InAs$_{0.1875}$Sb$_{0.8125}$–In$_{0.6875}$Al$_{0.3125}$As$_{0.0625}$Sb$_{0.9375}$ heterointerface, (001) orientation, at the in-plane lattice constant of InAs$_{0.1875}$Sb$_{0.8125}$ by HSE06+SOC (remark: a layer has next to no gap) => electron barrier from the first layer into the second 0.460 eV, hole barrier from the first layer into the second 0.047 eV, calculated first layer's gap -0.016 eV, calculated second layer's gap 0.490 eV
In$_{0.1875}$Al$_{0.8125}$Sb–In$_{0.875}$Ga$_{0.125}$As heterointerface, (110) orientation, at the in-plane lattice constant of GaSb by HSE06+SOC => electron barrier from the first layer into the second -1.365 eV, hole barrier from the first layer into the second 0.355 eV, calculated first layer's gap 1.187 eV, calculated second layer's gap 0.177 eV
Ba$_{0.5}$Sr$_{0.5}$Hf$_{0.25}$Ge$_{0.75}$O$_{3}$–K$_{0.5}$Ag$_{0.5}$TaO$_{3}$ heterointerface, (001) orientation, at the in-plane lattice constant of GdScO$_{3}$ by a dielectric-dependent hybrid+SOC (remark: this method failed a lab check: barrier for electrons) => electron barrier from the first layer into the second -0.407 eV
Hg$_{0.25}$Zn$_{0.75}$S$_{0.8125}$Te$_{0.1875}$–Zn$_{0.625}$Mg$_{0.375}$S$_{0.4375}$Se$_{0.5625}$ heterointerface, (001) orientation, at the in-plane lattice constant of GaAs by HSE06+SOC => electron barrier from the first layer into the second 0.640 eV, hole barrier from the first layer into the second 0.595 eV, calculated first layer's gap 1.754 eV, calculated second layer's gap 2.989 eV
Sr$_{0.5}$Ca$_{0.5}$SnO$_{3}$–LaAl$_{0.25}$In$_{0.75}$O$_{3}$ heterointerface, (001) orientation, at the in-plane lattice constant of LaAl$_{0.25}$In$_{0.75}$O$_{3}$ by a dielectric-dependent hybrid+SOC (remark: this method failed a lab check: barrier for electrons) => electron barrier from the first layer into the second 1.695 eV
In0.375Ga0.625As/AlSb on In0.6875Ga0.3125As(001) by HSE06+SOC => electron barrier from the first layer into the second 0.985 eV, hole barrier from the first layer into the second -0.252 eV, calculated first layer's gap 0.460 eV, calculated second layer's gap 1.193 eV
GaP$_{0.9375}$Sb$_{0.0625}$–AlAs$_{0.0625}$P$_{0.9375}$ heterointerface, (001) orientation, at the in-plane lattice constant of GaP by HSE06+SOC => electron barrier from the first layer into the second -0.561 eV, hole barrier from the first layer into the second 0.804 eV, calculated first layer's gap 1.892 eV, calculated second layer's gap 2.135 eV
In$_{0.5625}$Al$_{0.4375}$As–In$_{0.625}$Ga$_{0.375}$As$_{0.4375}$P$_{0.5625}$ heterointerface, (110) orientation, at the in-plane lattice constant of InP by HSE06+SOC => electron barrier from the first layer into the second -0.297 eV, hole barrier from the first layer into the second -0.033 eV, calculated first layer's gap 1.299 eV, calculated second layer's gap 0.969 eV
GaAs$_{0.5625}$Sb$_{0.4375}$–In$_{0.375}$Al$_{0.625}$As heterointerface, (001) orientation, at the in-plane lattice constant of InP by HSE06+SOC => electron barrier from the first layer into the second 0.251 eV, hole barrier from the first layer into the second 0.669 eV, calculated first layer's gap 0.690 eV, calculated second layer's gap 1.611 eV
InSb/In0.6875Ga0.3125Sb on InSb(001) by HSE06+SOC (remark: a layer has next to no gap) => electron barrier from the first layer into the second -0.114 eV, hole barrier from the first layer into the second -0.092 eV, calculated first layer's gap 0.077 eV, calculated second layer's gap -0.128 eV
PbSnO3/SrZr0.75Ti0.25O3 on PbSnO3(001) by a dielectric-dependent hybrid+SOC (remark: this method failed a lab check: barrier for electrons) => electron barrier from the first layer into the second 0.851 eV
KNbO3/SrZr0.5Sn0.5O3 on SrZr0.5Sn0.5O3(001) by a dielectric-dependent hybrid+SOC (remark: this method failed a lab check: barrier for electrons) => electron barrier from the first layer into the second 3.106 eV
Si$_{0.6875}$Ge$_{0.3125}$–Si heterointerface, (001) orientation, at the in-plane lattice constant of Si by HSE06+SOC => electron barrier from the first layer into the second -0.099 eV, hole barrier from the first layer into the second 0.326 eV, calculated first layer's gap 0.896 eV, calculated second layer's gap 1.123 eV
In0.3125Al0.6875P/GaAs0.75P0.25 on GaAs(001) by HSE06+SOC => electron barrier from the first layer into the second 0.139 eV, hole barrier from the first layer into the second -0.719 eV, calculated first layer's gap 2.087 eV, calculated second layer's gap 1.506 eV
Ge–Al$_{0.9375}$Ga$_{0.0625}$As heterointerface, (110) orientation, at the in-plane lattice constant of GaAs by HSE06+SOC (remark: this method failed a lab check: barrier for electrons) => electron barrier from the first layer into the second 0.047 eV
NaNb$_{0.5}$Sb$_{0.5}$O$_{3}$–NaTa$_{0.5}$Sb$_{0.5}$O$_{3}$ heterointerface, (001) orientation, at the in-plane lattice constant of NaTa$_{0.5}$Sb$_{0.5}$O$_{3}$ by a dielectric-dependent hybrid+SOC (remark: this method failed a lab check: barrier for electrons) => electron barrier from the first layer into the second 0.473 eV
Al0.4375Ga0.5625Sb/GaSb on GaSb(110) by HSE06+SOC => electron barrier from the first layer into the second -0.333 eV, hole barrier from the first layer into the second -0.181 eV, calculated first layer's gap 1.107 eV, calculated second layer's gap 0.593 eV
Ba0.5Pb0.5TiO3/KNbO3 on KNbO3(001) by a dielectric-dependent hybrid+SOC (remark: this method failed a lab check: barrier for electrons) => electron barrier from the first layer into the second -0.381 eV
GaSb–In$_{0.125}$Al$_{0.875}$As$_{0.375}$Sb$_{0.625}$ heterointerface, (001) orientation, at the in-plane lattice constant of GaSb by HSE06+SOC => electron barrier from the first layer into the second 0.278 eV, hole barrier from the first layer into the second 0.528 eV, calculated first layer's gap 0.589 eV, calculated second layer's gap 1.395 eV
β-Al$_{1.25}$In$_{0.25}$Ga$_{0.5}$O$_{3}$–β-Al$_{0.5}$Ga$_{1.5}$O$_{3}$ heterointerface, ($\bar{2}$01) orientation, at the in-plane lattice constant of β-Al$_{0.5}$Ga$_{1.5}$O$_{3}$ by a dielectric-dependent hybrid+SOC => electron barrier from the first layer into the second -0.416 eV, calculated first layer's gap 6.019 eV, calculated second layer's gap 5.554 eV
In$_{0.625}$Al$_{0.375}$P–In$_{0.6875}$Ga$_{0.3125}$P heterointerface, (110) orientation, at the in-plane lattice constant of In$_{0.6875}$Ga$_{0.3125}$P by HSE06+SOC => electron barrier from the first layer into the second -0.384 eV, hole barrier from the first layer into the second -0.199 eV, calculated first layer's gap 2.219 eV, calculated second layer's gap 1.636 eV
Ge–AlAs$_{0.25}$P$_{0.75}$ heterointerface, (110) orientation, at the in-plane lattice constant of Ge by HSE06+SOC (remark: this method failed a lab check: barrier for electrons) => electron barrier from the first layer into the second -0.209 eV
In$_{0.4375}$Al$_{0.5625}$As$_{0.625}$Sb$_{0.375}$–In$_{0.4375}$Ga$_{0.5625}$Sb heterointerface, (001) orientation, at the in-plane lattice constant of Al$_{0.5}$Ga$_{0.5}$Sb by HSE06+SOC => electron barrier from the first layer into the second -0.068 eV, hole barrier from the first layer into the second -0.588 eV, calculated first layer's gap 0.969 eV, calculated second layer's gap 0.313 eV
Zn0.6875Mg0.3125S0.25Se0.75/In0.375Ga0.625P on Ge(110) by HSE06+SOC (remark: this method failed a lab check: barrier for electrons) => electron barrier from the first layer into the second 0.035 eV
Sr$_{0.5}$Pb$_{0.5}$Sn$_{0.25}$Ti$_{0.75}$O$_{3}$–La$_{0.5}$Y$_{0.5}$ScO$_{3}$ heterointerface, (001) orientation, at the in-plane lattice constant of La$_{0.5}$Y$_{0.5}$ScO$_{3}$ by a dielectric-dependent hybrid+SOC (remark: this method failed a lab check: barrier for electrons) => electron barrier from the first layer into the second 2.735 eV
Al0.1875Ga0.8125As0.4375P0.5625/AlP on GaP0.9375Sb0.0625(001) by HSE06+SOC => electron barrier from the first layer into the second -0.527 eV, hole barrier from the first layer into the second 0.804 eV, calculated first layer's gap 1.950 eV, calculated second layer's gap 2.227 eV
Ge–Si$_{0.59375}$Ge$_{0.40625}$ heterointerface, (110) orientation, at the in-plane lattice constant of Si$_{0.25}$Ge$_{0.75}$ by HSE06+SOC => electron barrier from the first layer into the second -0.183 eV, hole barrier from the first layer into the second 0.479 eV, calculated first layer's gap 0.646 eV, calculated second layer's gap 0.942 eV
KTaO3/SrTiO3 on SrTiO3(001) by a dielectric-dependent hybrid+SOC (remark: this method failed a lab check: barrier for electrons) => electron barrier from the first layer into the second 0.121 eV
InAs$_{0.25}$P$_{0.75}$–In$_{0.1875}$Al$_{0.6875}$Ga$_{0.125}$As heterointerface, (001) orientation, at the in-plane lattice constant of InP by HSE06+SOC => electron barrier from the first layer into the second 0.624 eV, hole barrier from the first layer into the second -0.014 eV, calculated first layer's gap 1.094 eV, calculated second layer's gap 1.703 eV
NaNbO$_{3}$–LaAlO$_{3}$ heterointerface, (001) orientation, at the in-plane lattice constant of LaAlO$_{3}$ by a dielectric-dependent hybrid+SOC (remark: this method failed a lab check: barrier for electrons) => electron barrier from the first layer into the second 2.236 eV
PbHfO$_{3}$–PbZr$_{0.75}$Hf$_{0.25}$O$_{3}$ heterointerface, (001) orientation, at the in-plane lattice constant of PrScO$_{3}$ by a dielectric-dependent hybrid+SOC (remark: this method failed a lab check: barrier for electrons) => electron barrier from the first layer into the second -0.572 eV
In$_{0.5}$Al$_{0.5}$As$_{0.875}$Sb$_{0.125}$–AlSb heterointerface, (001) orientation, at the in-plane lattice constant of GaSb by HSE06+SOC => electron barrier from the first layer into the second 0.803 eV, hole barrier from the first layer into the second -0.216 eV, calculated first layer's gap 0.869 eV, calculated second layer's gap 1.456 eV